{"formula": "NiBi2O6", "sg": "Pnnm", "xc": "r²SCAN", "cell length a [Å]": 5.298, "cell parameter along the b axis [Å]": 5.574, "unit-cell edge length c [Å]": 8.448}
{"formula": "Nb3In", "sg": "P4/mmm", "case": "In-site Ga (GaIn), 1/8 substitution", "xc": "r²SCAN", "cell length a [Å]": 3.434, "unit-cell edge length c [Å]": 6.322, "average distance from the dopant site to its 14 nearest neighbors [Å]": 3.098, "change in cell volume per atom [%]": -1.127}
{"formula": "rhombohedral LiNbO3", "sg": "R3c", "case": "O-site S (SO), 1/24 substitution", "xc": "r²SCAN", "cell length a [Å]": 5.228, "unit-cell edge length c [Å]": 14.06, "average distance from the dopant site to its 4 nearest neighbors [Å]": 2.356, "change in cell volume per atom [%]": 3.876}
{"formula": "ordered InTe0.5S0.5", "case": "2D form", "xc": "r²SCAN", "cell length a [Å]": 4.126, "thickness d from the bottommost to the topmost atom [Å]": 5.295}
{"formula": "Sc3Rh4Ga", "sg": "R-3m", "case": "Ga-site Si (SiGa), 1/4 substitution", "xc": "r²SCAN", "cell length a [Å]": 4.448, "unit-cell edge length c [Å]": 21.84, "average distance from the dopant site to its 8 nearest neighbors [Å]": 2.669, "change in cell volume per atom [%]": -0.430}
{"formula": "SrLaAs2O8", "sg": "I-4", "xc": "r²SCAN", "cell length a [Å]": 5.219, "unit-cell edge length c [Å]": 11.98}
{"formula": "ordered Cd0.875Zn0.125S0.875Te0.125", "sg": "R3m", "case": "Cd-site In (InCd) (site 4 of 7), 1/21 substitution", "xc": "r²SCAN", "cell length a [Å]": 4.175, "unit-cell edge length c [Å]": 82.41, "average distance from the dopant site to its 4 nearest neighbors [Å]": 2.632, "change in cell volume per atom [%]": 0.757}
{"formula": "V2CrS6", "sg": "P-1", "xc": "rVV10", "cell length a [Å]": 3.256, "cell parameter along the b axis [Å]": 7.028, "unit-cell edge length c [Å]": 7.722}
{"formula": "Ba3Pd4Au4", "sg": "I-42m", "xc": "PBEsol", "cell length a [Å]": 8.126, "unit-cell edge length c [Å]": 8.126}
{"formula": "GaAl6As7", "sg": "R3", "xc": "r²SCAN", "cell length a [Å]": 10.62, "unit-cell edge length c [Å]": 9.832}
{"formula": "CaAu5Al", "sg": "I-4m2", "xc": "r²SCAN", "cell length a [Å]": 7.083, "unit-cell edge length c [Å]": 5.286, "mass per unit volume [g/cm³]": 13.17, "average nearest-neighbour interatomic distance [Å]": 2.791, "average distance from Al to its 10 nearest neighbors [Å]": 2.832}
{"formula": "A15 Ta3Au", "sg": "Pm-3n", "case": "Ag substituting for Au, 1 in 8", "xc": "r²SCAN", "cell length a [Å]": 5.211, "average distance from the dopant site to its 12 nearest neighbors [Å]": 2.906, "change in cell volume per atom [%]": 0.006}
{"formula": "RhCo3Ni2", "sg": "Pm", "xc": "r²SCAN", "cell length a [Å]": 2.554, "cell parameter along the b axis [Å]": 4.088, "unit-cell edge length c [Å]": 6.620, "mass per unit volume [g/cm³]": 9.724, "average nearest-neighbour interatomic distance [Å]": 2.465, "average distance from Co to its 12 nearest neighbors [Å]": 2.519}
{"formula": "ZnGaNO", "sg": "Pca21", "case": "N-site P (PN), 1/8 substitution", "xc": "r²SCAN", "cell length a [Å]": 5.630, "cell parameter along the b axis [Å]": 6.468, "unit-cell edge length c [Å]": 5.295, "average distance from the dopant site to its 4 nearest neighbors [Å]": 2.231, "change in cell volume per atom [%]": 3.908}
{"formula": "Ag2Zn7", "sg": "P-31m", "xc": "PBEsol", "cell length a [Å]": 4.806, "unit-cell edge length c [Å]": 6.579}
{"formula": "TiSe3", "sg": "P21/m", "xc": "r2SCAN+D3(BJ)", "cell length a [Å]": 5.312, "cell parameter along the b axis [Å]": 3.544, "unit-cell edge length c [Å]": 9.243}